PBE0 gives triclinic AlAs₂Ga₄N₃ (space group P1, #1) (remark: doubtful: it includes the strain energy of another functional's geometry) an energy of mixing from Al5N3As2 and Ga5N3As2 in the C2 structure of -18.65 meV/atom.